Simulation summary

With r2SCAN+rVV10, we obtain for Bi2InSe4 (bismuth indium selenide) (#166) a density of 7.27 g/cm3, a decomposition energy ΔE_d (compound minus competing phases) of 65 meV per atom, a cohesive energy of 3.09 eV per atom and a total DOS at the Fermi energy of 0.85 per eV per atom. Calculations on Cu2Ga2Se3S (#5) with r2SCAN yield a density of 5.31 g/cm3, a decomposition energy ΔE_d (compound minus competing phases) of 4 meV per atom and a cohesive energy of 3.60 eV per atom. Calculations on ZrAsSe (#71) with r2SCAN+rVV10 yield a density of 6.65 g/cm3, a decomposition energy ΔE_d (compound minus competing phases) of -26 meV per atom, a cohesive energy of 5.22 eV per atom and a total DOS at the Fermi energy of 0.13 per eV per atom. With r2SCAN, we obtain for intermetallic TcAl2 (#139) a density of 5.88 g/cm3, a decomposition energy ΔE_d (compound minus competing phases) of 69 meV per atom, a cohesive energy of 4.94 eV per atom and a total DOS at the Fermi energy of 0.66 per eV per atom. With r2SCAN, we obtain for HfTi4N6 (hafnium titanium nitride) (#63) a density of 6.83 g/cm3, a decomposition energy ΔE_d (compound minus competing phases) of 11 meV per atom, a cohesive energy of 6.73 eV per atom and a total DOS at the Fermi energy of 0.33 per eV per atom. Calculations on GeSiS4 (P21/c) with r2SCAN yield a density of 2.28 g/cm3, a decomposition energy ΔE_d (compound minus competing phases) of -3 meV per atom and a cohesive energy of 3.98 eV per atom. Calculations on Bi2Se2S (#62) with r2SCAN+rVV10 yield a density of 7.45 g/cm3, a decomposition energy ΔE_d (compound minus competing phases) of 10 meV per atom and a cohesive energy of 3.13 eV per atom. With r2SCAN, we obtain for CuAu-ordered copper aluminum diselenide a density of 4.79 g/cm3, a decomposition energy ΔE_d (compound minus competing phases) of 12 meV per atom and a cohesive energy of 3.88 eV per atom. Experimentally, CuAlSe2 (chalcopyrite, I-42d) has a density of 4.7 g/cm³. With r2SCAN, we obtain for Ba7In3O2 (barium indium oxide) (#65) a density of 5.52 g/cm3, a decomposition energy ΔE_d (compound minus competing phases) of 8 meV per atom, a cohesive energy of 3.52 eV per atom and a total DOS at the Fermi energy of 0.54 per eV per atom. With r2SCAN, we obtain for intermetallic CaMgCu4 (#216) a density of 5.70 g/cm3, a decomposition energy ΔE_d (compound minus competing phases) of 0 meV per atom, a cohesive energy of 3.35 eV per atom and a total DOS at the Fermi energy of 0.55 per eV per atom. Calculations on KNdGeS4 (#4) with r2SCAN yield a density of 3.43 g/cm3 and a decomposition energy ΔE_d (compound minus competing phases) of -35 meV per atom. With r2SCAN, we obtain for Sr3PbO4 (strontium lead oxide) (#31) a density of 6.35 g/cm3, a decomposition energy ΔE_d (compound minus competing phases) of 11 meV per atom and a cohesive energy of 4.98 eV per atom. With r2SCAN, we obtain for copper manganese arsenide (MnCuAs) (#62) a density of 7.06 g/cm3, a decomposition energy ΔE_d (compound minus competing phases) of 49 meV per atom and a cohesive energy of 3.58 eV per atom. Calculations on ZnInSbSe (#160) with r2SCAN+rVV10 yield a density of 5.47 g/cm3, a decomposition energy ΔE_d (compound minus competing phases) of 137 meV per atom and a cohesive energy of 2.82 eV per atom. Calculations on rock-salt praseodymium phosphide with r2SCAN+rVV10 yield a density of 5.44 g/cm3 and a total DOS at the Fermi energy of 0.084 per eV per atom. In the lab, it shows a density of 5.72 g/cm³. With r2SCAN, we obtain for intermetallic Co14Cu (#136) a density of 8.99 g/cm3, a decomposition energy ΔE_d (compound minus competing phases) of 89 meV per atom, a cohesive energy of 4.58 eV per atom and a total DOS at the Fermi energy of 0.93 per eV per atom. Calculations on LiNiNbO4 (lithium nickel niobium oxide) (#91) with r2SCAN+U yield a density of 4.78 g/cm3 and a decomposition energy ΔE_d (compound minus competing phases) of 44 meV per atom. Calculations on HfPd12Ge3 (hafnium palladium germanide) (#123) with r2SCAN yield a density of 11.54 g/cm3, a decomposition energy ΔE_d (compound minus competing phases) of 68 meV per atom, a cohesive energy of 4.68 eV per atom and a total DOS at the Fermi energy of 0.21 per eV per atom. With r2SCAN, we obtain for nickeline (nickel arsenide) a density of 7.87 g/cm3, a decomposition energy ΔE_d (compound minus competing phases) of 8 meV per atom, a cohesive energy of 4.05 eV per atom and a total DOS at the Fermi energy of 0.46 per eV per atom. Experimentally, it has a density of 7.77 g/cm³ (hexagonal, 298 K). With PBEsol, we obtain for diniobium carbide (Nb2C) (#164) a density of 7.93 g/cm3, a decomposition energy ΔE_d (compound minus competing phases) of 17 meV per atom and a total DOS at the Fermi energy of 0.44 per eV per atom. Experimentally, it has a density of 7.85 g/cm³ (Mo2C type, x-ray). With r2SCAN, we obtain for geikielite (magnesium titanate) a density of 3.91 g/cm3, a decomposition energy ΔE_d (compound minus competing phases) of -20 meV per atom and a cohesive energy of 6.22 eV per atom. In the lab, it shows a density of 3.91 g/cm³ (298 K). Calculations on Pb3TiO6 (lead titanium oxide) (#36) with r2SCAN+rVV10 yield a density of 8.36 g/cm3, a decomposition energy ΔE_d (compound minus competing phases) of 113 meV per atom and a cohesive energy of 4.90 eV per atom. Calculations on intermetallic La4Pd5Cu2 (#10) with r2SCAN yield a density of 8.27 g/cm3, a decomposition energy ΔE_d (compound minus competing phases) of 20 meV per atom, a cohesive energy of 4.70 eV per atom and a total DOS at the Fermi energy of 0.50 per eV per atom. With r2SCAN, we obtain for B1 lead selenide a density of 8.06 g/cm3, a decomposition energy ΔE_d (compound minus competing phases) of -370 meV per atom and a cohesive energy of 3.35 eV per atom. As measured, it has a density of 8.3 g/cm³ and a cohesive energy of 523 kJ/mol (heats of formation). With r2SCAN+rVV10, we obtain for InClF2 (#74) a density of 4.65 g/cm3 and a cohesive energy of 3.76 eV per atom. Calculations on LaSc3Te6 (lanthanum scandium telluride) (#11) with r2SCAN+rVV10 yield a density of 5.76 g/cm3, a decomposition energy ΔE_d (compound minus competing phases) of 32 meV per atom and a cohesive energy of 4.72 eV per atom. With r2SCAN+rVV10, we obtain for cubic strontium stannate a density of 6.36 g/cm3 and a cohesive energy of 5.32 eV per atom. As measured, SrSnO3 (perovskite, Pnma) has a density of 6.434 g/cm³ (from unit-cell volume). With r2SCAN+rVV10, we obtain for ZnBe2S3 (zinc beryllium sulfide) (#43) a density of 3.13 g/cm3, a decomposition energy ΔE_d (compound minus competing phases) of 17 meV per atom and a cohesive energy of 4.25 eV per atom. Calculations on defect chalcopyrite HgAl2Te4 with r2SCAN yield a density of 5.50 g/cm3, a decomposition energy ΔE_d (compound minus competing phases) of -22 meV per atom and a cohesive energy of 2.87 eV per atom. As measured, it has a density of 5.81 g/cm³ (defect chalcopyrite (uncertain)). Calculations on intermetallic Zr6FeBi2 (#189) with r2SCAN yield a density of 8.44 g/cm3, a decomposition energy ΔE_d (compound minus competing phases) of -18 meV per atom, a cohesive energy of 5.16 eV per atom and a total DOS at the Fermi energy of 0.63 per eV per atom. With r2SCAN, we obtain for YCoBN (#129) a density of 6.40 g/cm3, a decomposition energy ΔE_d (compound minus competing phases) of -6 meV per atom, a cohesive energy of 6.11 eV per atom and a total DOS at the Fermi energy of 0.23 per eV per atom. Calculations on Y2InGe2 (yttrium indium germanide) (#65) with r2SCAN yield a density of 6.20 g/cm3, a decomposition energy ΔE_d (compound minus competing phases) of 77 meV per atom, a cohesive energy of 4.41 eV per atom and a total DOS at the Fermi energy of 0.36 per eV per atom.